amorphous In-Ga-O with In:Ga = 3:1, In atom (neighbours O at 2.09, 2.13, 2.16, 2.17 and 2.35 Å; H at 1.90 Å; nearest metal In at 3.05 Å; 1.9 Å from the defect) at interstitial H (charge -1; as H on metal; nearest metals In at 1.9 Å, In at 2.0 Å, In at 3.2 Å, In at 3.4 Å and In at 3.5 Å) by LAK ΔSCF on r2SCAN geometries (remark: not checked against measurements; a learned potential made the glass; usually not the lowest form at this charge; without the cell's charged background, about 0.2 eV higher per unit of positive charge) => ΔEB(In 3d) with respect to the pristine-film In average -0.37 eV
gaseous CF2ICF2I, name: tetrafluoro-1,2-diiodoethane by ωB97X-D3(BJ) => Hirshfeld charge per I atom 0.04 e, Hirshfeld charge per C atom 0.08 e, Hirshfeld charge per F atom -0.06 e
gallium-doped 4H-SiC (P6_3mc) containing 1.3×10²¹ cm⁻³ of substitutional Ga_Si (2.78% of that sublattice), periodic array of neutral dopants, site beside 4 C (hexagonal), at the undoped r2SCAN lattice, site symmetry 3m, no spin-orbit coupling by TASK on r2SCAN geometries (remark: not checked against measurements; another form is close in energy, and other methods may prefer it) => Ev(doped) − Ev(undoped) for the lowest sublevel of the split edge -0.383 eV, spectral weight w of the lowest-lying state split from the VB edge 18 %, doping shift ΔEv of the second-lowest-energy component of the split VB edge 0.164 eV, weight of the second-lowest split VBM level in the spectral function 80 %
clean (0001) facet of Ru, reaction HfCpCl3 → Hf(C5H5)Cl2* + Cl* (HfCpCl3 = trichloro(cyclopentadienyl)hafnium) at a full inhibitor layer of bis(dimethylamino)dimethylsilane (bound by SiMe2(NMe2)2 → SiC6H17N2* + ½ H2; 1.9 per nm²), less one molecule per cell,, 1.57 nm² cell, gas at 10 Pa by transition-state theory on r2SCAN+rVV10 (remark: not checked against measurements; the product can fall back, so it assumes a further step that takes 1 s; with estimated vibrations) => lg(r_net / s⁻¹) per site, competing pathways excluded, T = 150 °C 1.3, lg(r_net / s⁻¹) per site, competing pathways excluded, T = 250 °C 1.2, lg(r_net / s⁻¹) per site, competing pathways excluded, T = 350 °C 1.1